When Zn3SeS2 (Cc) is calculated with r2SCAN meta-GGA, the highest principal lattice thermal conductivity (LTC) at room temperature from an r2SCAN phonon BTE calculation is 19.27 W/m-K. We ran r²SCAN+rVV10 on Ga4SnSb2Te (I-42m) and found that its highest principal lattice thermal conductivity (LTC) at room temperature from an r2SCAN phonon BTE calculation is 14.89 W/m-K. When SrBi2Se4 (R-3m) is calculated with r²SCAN+rVV10, the highest principal lattice thermal conductivity (LTC) at room temperature from an r2SCAN phonon BTE calculation is 2.85 W/m-K. We ran r2SCAN meta-GGA on MgSiSbP (I212121) and found that its highest principal lattice thermal conductivity (LTC) at room temperature from an r2SCAN phonon BTE calculation is 11.12 W/m-K. When Mg4TeSe3 (R3m) is calculated with r²SCAN+rVV10, the highest principal lattice thermal conductivity (LTC) at room temperature from an r2SCAN phonon BTE calculation is 13.27 W/m-K. When BaAs2O6 (C2/c) is calculated with r2SCAN meta-GGA, the highest principal lattice thermal conductivity (LTC) at room temperature from an r2SCAN phonon BTE calculation is 6.06 W/m-K. We ran r2SCAN meta-GGA on Cd<sub>3</sub>ZnSe<sub>4</sub> (No. 215) and found that its highest principal lattice thermal conductivity (LTC) at room temperature from an r2SCAN phonon BTE calculation is 5.73 W/m-K. We ran r2SCAN meta-GGA on Rh2UO6 (P42/mnm) and found that its highest principal lattice thermal conductivity (LTC) at room temperature from an r2SCAN phonon BTE calculation is 23.45 W/m-K and its bulk-normalised phonon thermal conductivity κ<sub>ph</sub>/κ<sub>ph</sub>,bulk at grain size d = 50 nm and T = 300 K (r2SCAN) is 42.2 %. We ran r2SCAN meta-GGA on ZnGeAsP (No. 9) (temperature: 300) and found that its highest principal lattice thermal conductivity (LTC) at room temperature from an r2SCAN phonon BTE calculation is 23.76 W/m-K, its directionally averaged lattice thermal conductivity κ<sub>l</sub> at room temperature for a monoisotopic composition (Peierls–Boltzmann equation, r2SCAN) is 22.89 W/m-K, its Γ<sub>4ph</sub>/Γ<sub>total</sub> of heat-carrying phonons at room temperature (r2SCAN, BTE) is 7.0 %, its r2SCAN BTE mean free path Λ<sub>50</sub> at 50% thermal conductivity accumulation at room temperature is 246.1 nm, its lattice thermal conductivity κ<sub>a</sub> at room temperature from r2SCAN BTE calculations is 21.99 W/m-K and its κ<sub>ph</sub>(300 K) parallel to b from the Peierls–Boltzmann equation at the r²SCAN level is 20.92 W/m-K. We ran r²SCAN+rVV10 on InSbSe<sub>4</sub> (No. 10) (temperature: 300) (remark: without scattering by electrons) and found that its highest principal lattice thermal conductivity (LTC) at room temperature from an r2SCAN phonon BTE calculation is 6.81 W/m-K, its directionally averaged lattice thermal conductivity κ<sub>l</sub> at room temperature for a monoisotopic composition (Peierls–Boltzmann equation, r2SCAN) is 4.58 W/m-K, its lattice thermal conductivity κ<sub>a</sub> at room temperature from r2SCAN BTE calculations is 5.73 W/m-K, its κ<sub>ph</sub>(300 K) parallel to b from the Peierls–Boltzmann equation at the r²SCAN level is 6.81 W/m-K and its κ<sub>L</sub> along c at room temperature (r2SCAN-BTE) is 1.09 W/m-K. We ran r2SCAN meta-GGA on ZnBe<sub>3</sub>Te<sub>4</sub> (No. 215) and found that its highest principal lattice thermal conductivity (LTC) at room temperature from an r2SCAN phonon BTE calculation is 24.37 W/m-K. We ran r2SCAN meta-GGA on orthorhombic BaNb<sub>2</sub>O<sub>6</sub> (No. 20) and found that its highest principal lattice thermal conductivity (LTC) at room temperature from an r2SCAN phonon BTE calculation is 2.25 W/m-K.